Computed values

With rev-vdW-DF2, we obtain for the cyclic adsorbate cyclo[CH$_2$CH$_2$CHCHCH] on a Ru(10-11) slab (remark: this method missed its lab check) a formation energy referenced to gas-phase CH$_4$ and H$_2$ of 3.21 eV.

With HSE, we obtain for the N$_{\mathrm{O}}$–H$_{\mathrm{i}}$ center in rutile SnO$_2$ (charge +1, spin 1/2, about Cs symmetry, nucleus: N with 3 Sn at 2.10 to 2.13 Å, part of the defect and with the most spin) (remark: a lower, rearranged state exists) a smallest-magnitude principal value of the ¹⁴N hyperfine tensor of -9.53 MHz, a principal component of A(¹⁴N) with the second-largest magnitude of -9.96 MHz, a ¹⁴N hyperfine A-tensor eigenvalue with the largest absolute value of 115 MHz and a core-polarization correction to the ¹⁴N Fermi-contact hyperfine coupling of -43.1 MHz.

Calculations on the gas-phase dissociative electron attachment e⁻ + SnMe3(OH) → SnMe3 + OH⁻ with r2SCAN-D4//ωB97X-D3(BJ) (remark: not checked against measurements) yield a thermodynamic threshold energy at 0 K of 2.32 eV.

With LAK on r2SCAN geometries, we obtain for a Zn atom (neighbours O at 1.91, 2.01, 2.03 and 2.06 Å; nearest metal Zn at 2.74 Å; 5.19 Å from the defect) at an O vacancy (charge +1; the missing O was bonded to 4 Zn; nearest metals Zn at 1.6 Å, Zn at 2.1 Å, Zn at 2.7 Å, Zn at 2.7 Å and Ga at 3.2 Å) in amorphous gallium-zinc oxide (1:5 Ga:Zn) (remark: a learned potential made the glass; this form is never the stable one in HSE06) a s-orbital spin population in the atom's PAW sphere of 0.002 electrons, a l = 1 projected spin population in the atom's PAW augmentation sphere of 0.001 electrons and a d contribution to the atomic spin moment inside the PAW sphere of 0.002 electrons.

Calculations on the etch step (*O)3SiF + CF2(g) → (*O)2SiF-CF2-*O (CF2 inserting into the Si-O back bond) on amorphous SiO2 with 4.1 OH per nm² (at a site with one Si that starts bonded to F at 1.56, O at 1.61, O at 1.62 and O at 1.63 Å, whose 1.61 Å bond breaks, 1.45 nm² cell) with RPBE//r2SCAN+rVV10 (remark: r2SCAN+rVV10 missed its lab check on barriers; one patch of a glass that a learned potential made; one site of one small amorphous model; the surface is metastable, as it has a lower form) yield an activation energy from the adsorbed state of 0.70 eV, a relative TS energy (separated reactants = 0) of 0.71 eV and an activation energy of the reverse reaction of 0.88 eV.

With G0W0 from r2SCAN + r2SCAN relaxation energies, we obtain for Al$_{\mathrm{i}}$ in sinoite (Si$_2$ON$_2$) (remark: a lower state may be missing; an unsure finite-size correction; the host's gap may be too narrow; the carriers probably lie mostly on the host's atoms; not converged with the cell's size; not checked against measurements) a (-2/-3) level relative to the valence band maximum of 6.50 eV.

Calculations on H_i near the SiO$_2$/Si$_{0.75}$Ge$_{0.25}$(001) interface, Si$_{0.75}$Ge$_{0.25}$ coherently strained to Si (3.9 Å from interface 2 inside Si$_{0.75}$Ge$_{0.25}$, charge-dependent bonding: 2 Si at +1, 1 Si at -1) with HSE (remark: one site in one model; this method missed its lab check) yield an E(+1/-1) − E$_V$, with E$_V$ of Si$_{0.75}$Ge$_{0.25}$ of 0.48 eV, a CTL (+1/-1) depth below the Si$_{0.75}$Ge$_{0.25}$ CBM of 0.43 eV, an E(+1/-1) − E$_V$, with E$_V$ of amorphous SiO$_2$ of 4.88 eV and a thermodynamic transition level (+1/-1), energy below the conduction band minimum of amorphous SiO$_2$ of 2.59 eV.

With ωB97X-D3(BJ), we obtain for the TS of the ligand exchange Al(C$_2$H$_5$)$_3$(g) + Si$_2$H$_6$(g) → AlH(C$_2$H$_5$)$_2$(g) + CH$_3$CH$_2$SiH$_2$SiH$_3$(g) (singlet reaction channel) an interatomic distance R(Si-C) of the incipient bond of 2.26 Å and a Mayer bond order of the developing silicon–carbon bond of 0.53.

With r2SCAN-D4//ωB97X-D3(BJ), we obtain for the gas-phase dissociative electron attachment e⁻ + B(SMe)3 → B(SMe)2⁻ + SMe (remark: not checked against measurements) a thermodynamic threshold energy at 0 K of 3.21 eV.

Calculations on an O vacancy (charge +1; the missing O was bonded to 1 In and 3 Zn; nearest metals Zn at 1.5 Å, Zn at 2.1 Å, In at 2.5 Å, Zn at 3.5 Å and Ga at 3.6 Å) in amorphous multicomponent oxide with In, Ga and Zn cations in a mole ratio of 2:1:2 with HSE06 on r2SCAN geometries (remark: not checked against measurements; a learned potential made the glass; it may ionize in a larger cell; this form is never the stable one in HSE06) yield a standard deviation σ of the entire In, Ga and H hyperfine pattern in ESR of 41.6 mT, a second-moment width √M$_2$ of the full In, Ga and H ESR hyperfine envelope omitting the nucleus with the largest share of M$_2$ of 16.5 mT and a spin PR (fraction of the ~160-atom supercell) of 0.054.

With rev-vdW-DF2//r2SCAN+rVV10, we obtain for MoCl5 adsorbed on a full inhibitor layer of butyl(dimethylamino)dimethylsilane (bound by SiMe2(nBu)(NMe2) → SiC8H20N* + ½ H2; 2.0 per nm²), less one molecule per cell, on bare W(110) (1.48 nm² cell) (remark: not checked against measurements; its electronic state is in doubt) a molecular adsorption energy (negative if bound) of -6.20 eV.

Calculations on the gas-phase protolysis Ru(EtCp)2 + HCl → Ru(EtCp)Cl + EtCpH (EtCpH: 1-ethylcyclopentadiene) with ωB97M-V//ωB97X-D3(BJ) (remark: this method missed its lab check on transition metals' reaction enthalpies) yield a Δ$_r$H(298 K) of 193.9 kJ mol⁻¹, a Gibbs free energy of the products relative to the reactants at 100 °C and 1 bar of 166.0 kJ mol⁻¹, a Gibbs free energy of the products relative to the reactants at 200 °C and 1 bar of 158.8 kJ mol⁻¹, a Gibbs free energy of the products relative to the reactants at 300 °C and 1 bar of 151.9 kJ mol⁻¹ and a Gibbs free energy of the products relative to the reactants at 400 °C and 1 bar of 145.1 kJ mol⁻¹.

With HISS, we obtain for the O-site F dopant in amorphous InGaZnO (In/Ga/Zn = 1/2/1) (at an O site with original bond lengths of 1.93, 1.94 and 2.01 Å (Zn–O) and 2.02 Å (Ga–O)) (remark: a learned potential made the glass; not checked against measurements; one site in one model) a (+1/-1) level's depth below the conduction band minimum of -0.57 eV.

Calculations on an O atom (neighbours Ga at 1.93 Å (which has 4 O), Ga at 1.96 Å (3 O), Ga at 2.01 Å (4 O), In at 2.41 Å (5 O); 2.36 Å from the defect) at an O vacancy (charge 0; the missing O was bonded to 3 Ga; nearest metals Ga at 1.4 Å, Ga at 1.7 Å, Ga at 2.1 Å, Ga at 3.5 Å and Ga at 3.5 Å) in amorphous multicomponent oxide with In, Ga and Zn cations in a mole ratio of 1:3:2 with r2SCAN with a full core hole (remark: such values missed their lab check; a learned potential made the glass) yield an O K-edge absorption onset shift relative to the same atom without the defect of -0.21 eV and an E$_{centroid}$(with defect) − E$_{centroid}$(without defect) for the same atom's O K-edge absorption of -0.31 eV.

With a collision-limit estimate on PBE0-D3(BJ), we obtain for the gas-phase reaction Zr(NMe2)3(NEt2) → Zr(NMe2)2(NEt2) + NMe2 (remark: not checked against measurements) an upper-limit estimate of log10(k$_∞$ / s⁻¹) at T = 200 °C of -19.3, an upper-limit estimate of log10(k$_∞$ / s⁻¹) at T = 300 °C of -12.5 and an upper-limit estimate of log10(k$_∞$ / s⁻¹) at T = 400 °C of -7.7.

With ωB97M-V//r2SCAN+rVV10, we obtain for NH$_3$ adsorbed on the bare (111) surface of Ge in a (2×2) adatom plus rest-atom reconstruction (molecular adsorption, coverage 0.60 nm⁻²) (remark: the same calculation in r2SCAN+rVV10 missed its lab check; a bond of the surface opens) an E$_{ad}$ (negative values indicate attraction to the surface) of -0.80 eV.

With GGA-PBEsol, we obtain for a TiO$_2$/SiO$_2$ superlattice (anatase structure, (100) orientation) ((m, n) = (1, 1) cation layers, stress σ = 0, space group P21/m) (remark: not checked against measurements) a lowest optical phonon frequency ω(Γ) for the 24-atom cell with no LO-TO correction of 127 cm^-1 and a maximum optical phonon frequency at Γ (24-atom cell, LO–TO splitting neglected) of 881 cm^-1.

With PBE0-D3(BJ), we obtain for the gas-phase reaction Ti(OH)(OMe)3 → Ti(OH)(OMe)2 + OMe a R(Ti-O_LG) in the reactant, LG = leaving group of 1.785 Å, a total Wiberg-Mayer bond order to the leaving ligand of 0.98, a relaxed force constant (1/compliance constant) of the scissile bond of 359 N/m, a Bader charge of the leaving ligand in the reactant of -0.57 e and an unrelaxed electronic dissociation energy of 449 kJ mol⁻¹.

Calculations on an O atom (bonded to 1 In, 1 Ga and 2 Zn; 3.02 Å from the defect) at an O vacancy holding one H (charge -1; as H on metal; the missing O was bonded to 1 In, 1 Ga and 2 Zn; nearest metals Zn at 1.9 Å, Zn at 1.9 Å, In at 2.5 Å, Ga at 2.9 Å and In at 3.4 Å) in amorphous multicomponent oxide with In, Ga and Zn cations in a mole ratio of 1:1:2 with r²SCAN (remark: not checked against measurements; a learned potential made the glass; it may ionize in a larger cell; metals trap two of the electrons, and in HSE06 such forms are almost never as stable as charge +1; includes a lasting rearrangement of the glass; without the cell's charged background, about 0.2 eV higher per unit of positive charge; with the core hole its sign may differ) yield an initial-state O 1s binding energy relative to the average for oxygen in the defect-free film of 0.24 eV and a change in the atom's initial-state O 1s binding energy on introducing the defect of 0.14 eV.

Calculations on β-LiPb (Pm-3m) (crystal structure from r2SCAN) with r2SCAN with spin–orbit coupling (remark: the lattice has imaginary phonons at 295 K in one or more functionals) yield a ρλ at constant λ of 10.4 ×10⁻¹⁶ Ω m².

With r2SCAN + Kubo-Greenwood on PBEsol geometries, we obtain for boron atoms inserted at random interstitial positions in Rh (Fm-3m) (defect-to-lattice-site ratio 12.0:100, frozen ions, orientationally averaged) (remark: not checked against measurements) a residual electrical resistivity of 16.0 μΩ cm and a ρ$_{res}$/c (c = defect concentration) of 1.3 μΩ cm per % of sites.

Calculations on dissociative electron capture by gaseous CCl$_2$I to give CCl$_2$⁻ and atomic iodine with CCSD(T)//ωB97X-D3(BJ) (remark: not checked against measurements) yield a thermodynamic threshold energy at 0 K of -0.03 eV.

With GGA-PBEsol, we obtain for Ge diffusing interstitially in CuAu-I ordered In$_{0.5}$Ga$_{0.5}$As (P-4m2) (an ordered alloy, path: the lowest for long-range travel within one plane, charge +2) (remark: a rival form or path lies close; not checked against measurements) a migration volume (positive if pressure raises the barrier) of 1.2 Å3, a strain derivative of the migration barrier for biaxial strain in the (001) plane (tensile positive) of -32 meV/%, a minimum strain derivative of the migration barrier over orientations, for tensile strain under uniaxial stress along [100] of the tetragonal cell of -70 meV/% and a highest slope of migration energy versus tensile strain among orientations, uniaxial stress along [100] (tetragonal axes) of 41 meV/%.

With r2SCAN+rVV10, we obtain for one Ru atom on free-standing graphene with a six-atom hole (one ring) whose 6 rim atoms are replaced by O (remark: this method missed its lab check) a −ΔE$_{ads}$ at the most stable site, relative to the free atom of 1.61 eV, a ΔE at the most stable site vs. bulk Ru of 5.06 eV and an energy of the lowest-energy site referenced to the adatom on the pristine sheet of -0.17 eV.